With r2SCAN+rVV10, we obtain for P63/mmc MoSe2(0001) on Ibam SiS2(010) an ideal work of separation (W_sep) of 0.21 J/m^2, a minimum interfacial distance of 3.64 angstrom and an interfacial dipole of 0.10 eV.
With r2SCAN+rVV10, we obtain for CdSe (100) (F-43m) on GdInO3 (10-10) (P6_3cm) an ideal work of separation (W_sep) of 1.07 J/m^2, a minimum interfacial distance of 2.17 angstrom and an interfacial dipole of 0.93 eV.
With r2SCAN+rVV10, we obtain for P21/c La2SiO5(010) on R-3m RbSmS2(10-14) an ideal work of separation (W_sep) of 0.74 J/m^2, a minimum interfacial distance of 2.24 angstrom and an interfacial dipole of -0.44 eV.
With r2SCAN+rVV10, we obtain for PtSn (10-10) (P6_3/mmc) on Fe2B (101) (I4/mcm) an ideal work of separation (W_sep) of 2.34 J/m^2, a minimum interfacial distance of 2.18 angstrom and a work function of PtSn minus that of Fe2B of 0.32 eV.
With r2SCAN+rVV10, we obtain for Y2Si2O7 (110) (C2/m) on InSbS3 (001) (Pnma) an ideal work of separation (W_sep) of 0.35 J/m^2, a minimum interfacial distance of 2.24 angstrom and an interfacial dipole of -0.26 eV.
With r2SCAN+rVV10, we obtain for BaSb2O6 (10-12) (P-31m) on Si (100) (Fd-3m) an ideal work of separation (W_sep) of 2.29 J/m^2, a minimum interfacial distance of 1.65 angstrom and an interfacial dipole of -0.21 eV.
With r2SCAN+rVV10, we obtain for Co2Si (100) (Pnma) on ZrO2 (001) (P4_2/nmc) (remark: this method failed a lab check: work of separation) an ideal work of separation (W_sep) of 2.02 J/m^2.
With r2SCAN+rVV10, we obtain for TiO2 (112) (I4_1/amd) on Bi2Al4O9 (010) (Pbam) an ideal work of separation (W_sep) of 0.21 J/m^2, a minimum interfacial distance of 2.08 angstrom and an interfacial dipole of 0.93 eV.
Calculations on Nb2GaC (0001) (P6_3/mmc) on 6H SiC (0001)B with r2SCAN+rVV10 (remark: this method failed a lab check: work of separation) yield an ideal work of separation (W_sep) of 5.67 J/m^2.
Calculations on BaO2 (001) (I4/mmm) on CaSnO3 (10-14) (R-3) with r2SCAN+rVV10 yield an ideal work of separation (W_sep) of 0.67 J/m^2, a minimum interfacial distance of 2.36 angstrom and an interfacial dipole of -1.18 eV.
Calculations on Cm ScAl3N4(010) [wurtzite (11-20)] on P42/nmc ZrO2(100) with r2SCAN+rVV10 yield an ideal work of separation (W_sep) of 1.81 J/m^2, a minimum interfacial distance of 1.78 angstrom and an interfacial dipole of 0.57 eV.
Calculations on Pt (111)/Ti-ended Mn5Si3-type Ti5Si3 (0001) with r2SCAN+rVV10 (remark: this method failed its lab check) yield a separation work of 5.61 J/m^2, a work of adhesion (capped at twice the metal surface energy) of 4.20 J/m^2 and an angle of contact of 0 degrees.
With r2SCAN+rVV10, we obtain for RhSi (110) (P2_13) on PdAs2 (110) (Pa-3) an ideal work of separation (W_sep) of 2.06 J/m^2, a minimum interfacial distance of 2.27 angstrom and a work function of RhSi minus that of PdAs2 of 0.35 eV.
Calculations on Pbcn MgTe2O5(001) on Pm-3m Sr3BiN(110) with r2SCAN+rVV10 yield an ideal work of separation (W_sep) of 2.16 J/m^2, a minimum interfacial distance of 1.92 angstrom and an interfacial dipole of 0.93 eV.
Calculations on Dy (0001) (P6_3/mmc) on Co2B (110) (I4/mcm) with r2SCAN+rVV10 yield an ideal work of separation (W_sep) of 4.42 J/m^2, a minimum interfacial distance of 2.54 angstrom and a work function of Dy minus that of Co2B of -1.42 eV.
Calculations on LiC (011) (Immm) on InAs (110) (F-43m) with r2SCAN+rVV10 yield an ideal work of separation (W_sep) of 0.38 J/m^2, a minimum interfacial distance of 2.34 angstrom and an interfacial dipole of -1.44 eV.
Calculations on Sc2O3 (110) (Ia-3) on ZrS3 (001) (P2_1/m) with r2SCAN+rVV10 yield an ideal work of separation (W_sep) of 0.49 J/m^2, a minimum interfacial distance of 2.78 angstrom and an interfacial dipole of 0.34 eV.
With r2SCAN+rVV10, we obtain for Ga2AsP (100) (P-4m2) [zincblende (110)] on CuBr (110) (F-43m) an ideal work of adhesion of 1.13 J/m^2, a minimum distance across the interface of 2.18 angstrom and an interfacial dipole of -0.02 eV.
Calculations on P4/nmm ZrSiSe(001) on Pnma Cs2S(100) with r2SCAN+rVV10 (remark: this method failed a lab check: work of separation) yield an ideal work of separation (W_sep) of 0.38 J/m^2.
With r2SCAN+rVV10, we obtain for In (110) (I4/mmm) on AuI (001) (P4_2/ncm) (remark: this method failed a lab check: work of separation) an ideal work of separation (W_sep) of 0.28 J/m^2.
With r2SCAN+rVV10, we obtain for B6O (01-12) (R-3m) on TiO2 (112) (I4_1/amd) an ideal work of separation (W_sep) of 2.37 J/m^2, a minimum interfacial distance of 1.41 angstrom and an interfacial dipole of 0.76 eV.
With r2SCAN+rVV10, we obtain for K (110)/Ti-ended 211 MAX-type Ti2SnC (0001) a separation work of 1.13 J/m^2, a work of adhesion (capped at twice the metal surface energy) of 0.26 J/m^2, an angle of contact of 0 degrees and a vertical distance across the interface of 3.33 angstrom.
With r2SCAN+rVV10, we obtain for P-3m1 PtSe2(0001) on I4/mmm Na3PaF8(112) (remark: this method failed a lab check: work of separation) an ideal work of separation (W_sep) of 0.20 J/m^2.
Calculations on ZnSnF6 (01-12) (R-3) on ZrO2 (100) (P4_2/nmc) with r2SCAN+rVV10 yield an ideal work of separation (W_sep) of 0.49 J/m^2, a minimum interfacial distance of 2.24 angstrom and an interfacial dipole of -0.07 eV.